Simulation summary

[DFT (PBEsol)] BaCsTeF (space group P4/nmm): formation energy per atom = -2.12 eV/atom
[GAM] ordered SrHf₀.₅Zr₀.₅P₂ (space group P1̄) (remark: doubtful: it includes the strain energy of another functional's geometry): formation energy per atom = -0.48 eV/atom
[SevenNet-0+D3(BJ) (machine-learned potential)] LaFI₂ (space group R3m): formation energy per atom = -2.66 eV/atom
[DFT (PBEsol)] PtRuGe₂Si₂ (space group R3̄m): formation energy per atom = -0.31 eV/atom
[TM] AgAu2CuIn2 (space group P3m1) (remark: doubtful: it includes the strain energy of another functional's geometry): formation energy per atom = -0.04 eV/atom
[DFT (PBEsol)] InTa₂Se₂S₂ (space group Cm): formation energy per atom = -0.91 eV/atom
[vdW-DF-C09] PtTaS₄ (space group P2/m) (remark: doubtful: it includes the strain energy of another functional's geometry): formation energy per atom = -0.82 eV/atom
[MACE-MPA-0 (machine-learned potential)] PtRh₃V₂ (space group Cmmm): formation energy per atom = -0.41 eV/atom
[SevenNet-l3i5+D3(BJ) (machine-learned potential)] H₈TiP₂F₆ (space group P3̄m1): formation energy per atom = -1.33 eV/atom
[SevenNet-l3i5 (machine-learned potential)] Mn4FeCo3 (space group Pmmm): formation energy per atom = 0.04 eV/atom
[PET-OMat-S+D3(BJ) (machine-learned potential)] Ga5N2P2As (space group C2), C2 order: formation energy per atom = -0.28 eV/atom
[HSE06 hybrid DFT] Li3SbSSe3 (space group R3m): formation energy per atom = -0.85 eV/atom
[r2SCAN meta-GGA] trinickel aluminide (space group Cmmm): formation energy per atom = -0.34 eV/atom [expt.: Ni3Al (α', Pm-3m): formation enthalpy = -150.8 kJ/mol]
[TM] Hf4AuHgC2 (space group P-6m2): formation energy per atom = -0.74 eV/atom
[DFT (PBEsol)] GaPd₆Zr (space group Cmmm), Cmmm atomic arrangement (remark: doubtful: it relaxed to a cell whose proportions differ from the given one's by over 8%): formation energy per atom = -0.67 eV/atom
[DFT (PBEsol)] Ir₅Sc₄Y (space group P4/mmm): formation energy per atom = -0.95 eV/atom